Computed values

[r2SCAN] tetragonal Ti₂CuGa (P4/mmm): absorption cross section per unit volume of a small sphere in water from 400 to 700 nm = 15 μm²/μm³, absorption cross section per unit volume of a small sphere in water from 700 to 1350 nm = 5.5 μm²/μm³
[r2SCAN+rVV10] CaZrBi2 (R-3m): elastic shear modulus = 30.6 GPa, Young modulus = 77.4 GPa, Poisson's ratio = 0.27, calculated density = 7.71 g/cm3, incompressibility K = 55.3 GPa, universal elastic anisotropy index = 1.8
[r2SCAN] orthorhombic Y₂ZrRh₂ (Immm): imaginary part of the interband dielectric function at 3 eV = 14, imaginary part of the interband dielectric function at 5 eV = 7.8
[r2SCAN] orthorhombic Y₃MgAgAu₂In₂ (Amm2): DOS at EF with SOC = 0.52 per eV per atom
[r2SCAN] tetragonal Ti₅GaSb₂ (I4/mcm): plasma frequency ωp = 2.44 eV, r.m.s. Fermi speed = 2.50 ×10⁵ m/s, product of resistivity and mean free path = 22.6 ×10⁻¹⁶ Ω m², lowest Drude plasma frequency = 1.73 eV, highest plasma frequency ωp in any direction = 3.44 eV, resistivity × MFP along the best axis = 12.5 ×10⁻¹⁶ Ω m²
[r2SCAN+rVV10] CsAgZnCl4 (P21/m): Zn-site Vzz = 2.14 ×10²¹ V/m², electric field gradient asymmetry η at the zinc nucleus = 0.91, magnitude of CQ(Zn) = 6.31 MHz, frequency of the uppermost Zn NQR line = 1.69 MHz
[r2SCAN] orthorhombic La₅Ge₃N₉ (Aea2): mean Bader effective charge QB of La = 1.92 e, mean Bader effective charge QB of Ge = 1.98 e, mean Bader effective charge QB of N = -1.73 e
[r2SCAN] tetragonal AgCuIn₂S₄ (I4̄2m): single-crystal elastic constant C11 = 84.9 GPa, single-crystal elastic constant C12 = 62.1 GPa, single-crystal elastic constant C13 = 57.8 GPa, single-crystal elastic constant C33 = 80.6 GPa, single-crystal elastic constant C44 = 29.2 GPa, single-crystal elastic constant C66 = 32.5 GPa